Computed values

Task: estimate the PBE result for Ba2LiScO4 (space group No. 123) (+1% equibiaxial strain in (001), other strain components zero).
Answer: theoretical band-gap energy 1.9 eV

Task: estimate the GFN1-xTB (tight binding) result for ordered W0.5Mo0.5S2 (space group No. 187) ([1-100] axis strained uniaxially by -2%) (remark: doubtful: it relaxed to a cell whose proportions differ from the given one's by over 8%).
Answer: volume 17 Å³/atom